Calculated properties

Compound; Space group; Case; Theory; Remark; Result; lab value
InGaAlAs₃; P1; neutral V(As) (site 1 of 6), 24-atom cell; GGA-PBE; -; "average nearest-neighbor outward relaxation at the defect site -0.086 angstrom; maximum host-atom displacement Δr_max 0.814 angstrom"; -
Hf₃ZrN₄Cl₄; Cm; -; optB88-vdW; doubtful: it includes the strain energy of another functional's geometry; formation enthalpy -2.2 eV per atom; -
Ge₄TeSe₃; R3m; neutral V(Ge) (3-fold site), 32-atom cell, from the pure elements; GGA-PBE; doubtful: it includes the strain energy of another functional's geometry; formation energy 0.2 eV; -
BiSbSeTe₂; -; neutral Te(Se) in a sheet, 35-atom cell, from the pure elements; PET-MAD-S 1.6 (machine-learned potential); -; formation energy 0.4 eV; -
GaAl₂Sb₃; Imm2; (010) surface plane, 19.6 Å film; r²SCAN; doubtful: it includes the strain energy of another functional's geometry; γ_surf 0.7 J/m²; -
TaNb₂C₃; Immm; (001) surface plane, 4.8 Å film; GGA-PBEsol; doubtful: it includes the strain energy of another functional's geometry; γ_surf 3.5 J/m²; -
Sc₄Se₃Te₃; P2/m; -; PBE+D3(BJ); -; "unit-cell edge length a 6.842 angstrom; cell parameter along the b axis 3.944 angstrom; c lattice constant 9.845 angstrom; ρ 5.120 g cm⁻³; average distance from each atom to its closest neighbor 2.705 angstrom; angle β between the conventional lattice vectors a and c 102.6 degrees"; -
CuPt-ordered GaAlAs₂; -; Si(Ga), 1 in 7; PET-OMAD-S (machine-learned potential); -; substitution energy 0.7 eV; -
α-zirconium monosilicide; Pnma; (100) surface plane, 3.5 Å film; DFT-LDA; -; work function 3.3 eV; -
Ag (elemental silver); -; (110) surface plane, 5.7 Å film; revPBE+D3(BJ); doubtful: it includes the strain energy of another functional's geometry; γ_surf 1.9 J/m²; Ag (Fm-3m): mean surface energy = 1.14 J/m² (crystal-vapour)
SnPtSSe₃; Pm; neutral Oᵢ, 24-atom cell, from the pure elements; SevenNet-l3i5 (machine-learned potential); doubtful: it includes the strain energy of another functional's geometry; formation energy -0.8 eV; -
InGaNAs; P3m1; (112̄0) surface plane, 7.4 Å film; GGA-PBE; -; γ_surf -0.2 J/m²; -
α′-Ag₃In; Pm3̄m; (111) surface plane, 14.7 Å film; GGA-PBE; -; work function 4.4 eV; -
NbFeSb (niobium iron antimonide); F4̄3m; (110) surface plane, 12.6 Å film; r2SCAN+rVV10; doubtful; work function 4.2 eV; -
B2 cesium iodide; -; (110) surface plane, 16.5 Å film; revPBE+D3; -; CBM depth below vacuum 1.4 eV; CsI (Pm-3m): electron affinity = 0.1 eV
V2MnFe; P4/mmm; (110) surface, 4.0 Å film; GGA-PBE; doubtful; density of states N(E) averaged over approximately E_F ± 0.2 eV 1.167 states/eV per atom; -